{"compound": "LaCoBN", "space_group": "P4/nmm", "system": "(100) facet, film 9.2 angstroms in thickness", "method": "LDA", "remark": "doubtful: it includes the strain energy of another functional's geometry", "surface energy [J m-2]": 2.1}
{"compound": "TiN3Cl3", "space_group": "P-1", "system": "neutral Cl vacancy (site 2 of 3), 28-atom cell", "method": "r2SCAN+D3(BJ)", "net magnetic moment of the simulation cell (spin only) [Bohr magnetons]": 1, "largest atomic spin magnetic moment [Bohr magnetons]": 0.544}
{"compound": "RbSr2TaO5", "space_group": "Immm", "system": "(010) facet, film 12.5 angstroms in thickness", "method": "r2SCAN+D3(BJ)-ATM", "E_vac − E_VBM [eV]": 5.1}
{"compound": "CdNiC2O6", "space_group": "R-3", "system": "cobalt at the nickel position, 1 of 7 replaced", "method": "HSE06", "calculated largest energy gap near the Fermi level [eV]": 4.921, "calculated energy separation between the highest filled and lowest empty states [eV]": 4.921, "net magnetic moment of the simulation cell (spin only) [Bohr magnetons]": 15, "largest atomic spin magnetic moment [Bohr magnetons]": 2.717}
{"compound": "Ti6PdAu", "space_group": "Pm-3", "system": "neutral missing palladium atom, supercell size: 32 atoms, reference: pure elements", "method": "r2SCAN", "formation energy E_f [eV]": 4.2}
{"compound": "SmScSi", "space_group": "I4/mmm", "method": "r2SCAN+SOC", "mean density of states in a window of roughly ±0.2 eV centred on EF [states/eV per atom]": 1.781, "largest atomic spin magnetic moment [Bohr magnetons]": 5.366, "maximum absolute local orbital moment [Bohr magnetons]": 0.621}
{"compound": "PdCrO4", "space_group": "Cmmm", "method": "PET-OMat-S (machine-learned potential)", "cell volume per atom [Å³/atom]": 10}
{"compound": "K2LiSb", "space_group": "Cmcm", "method": "RS-DDH", "calculated largest energy gap near the Fermi level [eV]": 1.710, "calculated energy separation between the highest filled and lowest empty states [eV]": 1.710}